Simulation summary

| Crystal | Symmetry | System | Method | Remark | Result |
|---|---|---|---|---|---|
| Cu$_{2}$SiS$_{3}$ | Fdd2, no. 43 | I substitutional on S (site 3 of 3), 1 in 12 | vdW-DF2 | - | net spin moment of the cell 1 μB; largest spin moment on one atom 0.146 μB |
| TiV$_{2}$MoO$_{10}$ | P4, no. 75 | neutral missing O atom (next to 1 Mo), 28-atom cell | DFT-LDA | - | net spin moment of the cell 1.999 μB |
| MgTiF6 | R-3 | Ga substituting for Ti, 1 in 4 | optPBE-vdW | - | net spin moment of the cell 1 μB; largest spin moment on one atom 0.125 μB |
| Bi$_{2}$Sb$_{4}$Se$_{3}$Te$_{6}$ | P3m1, no. 156 | Ti substitutional on Bi (next to 6 Te), 1 in 6 | r2SCANh | - | net spin moment of the cell 1 μB; largest spin moment on one atom 0.958 μB |
| YHBrI | - | neutral missing Br atom in a sheet, 36-atom cell | r2SCAN+rVV10 | - | net spin moment of the cell 1 μB |
| MnPd$_{6}$Ni | P4/mmm, no. 123 | Cu substitutional on Ni, 1 in 4 | DFT (PBEsol) | doubtful | net spin moment of the cell 22.65 μB |
| Ba2CuGe2O7 | P-421m | F substituting for O (next to 2 Ge), 1 in 28 | r2SCAN+rVV10 | - | net spin moment of the cell 3 μB; largest spin moment on one atom 0.555 μB |
| RbTlS$_{5}$ | Cm, no. 8 | Cl substitutional on S (site 3 of 3), 1 in 20 | LAK | - | net spin moment of the cell 1 μB; largest spin moment on one atom 0.239 μB |
| Fe$_{2}$P$_{2}$O$_{7}$ | C2/m, no. 12 | Ge substitutional on P, 1 in 6 | optB86b-vdW | - | net spin moment of the cell 25 μB; largest spin moment on one atom 3.724 μB |
| β-InSe | - | Al substitutional on Se, 1 in 16 | DD-RSH-CAM | doubtful: the moment doesn't fit the electron count, so bands are partly filled on this k-mesh | net spin moment of the cell 1.5 μB; largest spin moment on one atom 0.179 μB |
| Ca2TeO5 | C2/c | neutral Te vacancy, 32-atom cell | DFT-LDA | - | net spin moment of the cell 2 μB; largest spin moment on one atom 0.370 μB |
| monoclinic WO$_{3}$ | P2$_{1}$/c, no. 14 | Sc substitutional on W (site 1 of 2), 1 in 8 | r2SCAN meta-GGA | doubtful | net spin moment of the cell 3 μB |